Calculated properties

According to r²SCAN, Co$_{3}$Ni$_{2}$CuTe$_{2}$ (P3m1) has a density of 7.52 g/cm³, an energy above competing phases of 87 meV/atom, a cohesive energy of 4.01 eV/atom and a states at Fermi level of 0.65 per eV per atom. According to r²SCAN+rVV10, Ag2CdSiTe3Se (Cm) has a density of 5.77 g/cm³, an energy above competing phases of 41 meV/atom and a cohesive energy of 3.07 eV/atom. At the r²SCAN+rVV10 level, ThSi (Fm-3m) shows a density of 7.86 g/cm³, an energy above competing phases of 35 meV/atom, a cohesive energy of 6.28 eV/atom and a states at Fermi level of 0.27 per eV per atom. In experiments on ThSi (orthorhombic, Pnma), the density is 9.03 g/cm³ (theoretical density). According to rev-vdW-DF2, CsRbS (Pnma) has a density of 3.79 g/cm³ and an energy above competing phases of -19 meV/atom. According to PBEsol, WOsIr2 (P2/m) has a density of 21.96 g/cm³, an energy above competing phases of 176 meV/atom and a states at Fermi level of 0.71 per eV per atom. At the r²SCAN+rVV10 level, Rb$_{2}$AsP$_{2}$ (Fmmm) shows a density of 3.16 g/cm³, an energy above competing phases of 15 meV/atom and a cohesive energy of 2.91 eV/atom. At the r²SCAN level, Ni$_{9}$Au$_{2}$O$_{13}$ (Cm) shows a density of 7.18 g/cm³, an energy above competing phases of 104 meV/atom, a cohesive energy of 4.48 eV/atom and a states at Fermi level of 0.19 per eV per atom. According to r²SCAN+rVV10, HfGeSe (P4/nmm) has a density of 9.81 g/cm³, an energy above competing phases of -54 meV/atom, a cohesive energy of 5.57 eV/atom and a states at Fermi level of 0.11 per eV per atom. When it is measured, the density is 9.8 g/cm³ (tetragonal, X-ray density from lattice parameters). At the r²SCAN level, Ni$_{8}$Pd (I4/mmm) shows a density of 9.61 g/cm³, an energy above competing phases of 23 meV/atom, a cohesive energy of 4.57 eV/atom and a states at Fermi level of 1.18 per eV per atom. According to r²SCAN, Sr23HgSi8O40 (P2) has a density of 4.90 g/cm³, an energy above competing phases of 21 meV/atom and a cohesive energy of 5.82 eV/atom. At the r²SCAN+rVV10 level, Lu$_{2}$BiInS$_{6}$ (C2/m) shows a density of 5.70 g/cm³, an energy above competing phases of 82 meV/atom and a cohesive energy of 4.68 eV/atom. According to r²SCAN+rVV10, RbSiF$_{5}$ (Cm) has a density of 2.66 g/cm³, an energy above competing phases of 44 meV/atom and a cohesive energy of 4.84 eV/atom. At the r²SCAN level, Sc6Zr2WC8 (P-31m) shows a density of 5.38 g/cm³, an energy above competing phases of 56 meV/atom, a cohesive energy of 6.78 eV/atom and a states at Fermi level of 0.15 per eV per atom. According to r²SCAN+U, KCo$_{2}$O$_{4}$ (Pmmn) has a density of 4.27 g/cm³. According to r²SCAN+D4, ZrPo$_{2}$ (P-3m1) has a density of 8.35 g/cm³, an energy above competing phases of -84 meV/atom and a states at Fermi level of 0.30 per eV per atom. At the r²SCAN+rVV10 level, CdSe (Pa-3) shows a density of 6.18 g/cm³, an energy above competing phases of 60 meV/atom and a cohesive energy of 2.68 eV/atom. Experiment gives CdSe (P63mc) a cohesive energy of 108.8 kcal/mol, or 2.359 eV per atom (atomization energy per formula unit). Experiment gives CdSe (wurtzite, P63mc) a density of 5.6738 g/cm³ (298 K, X-ray density).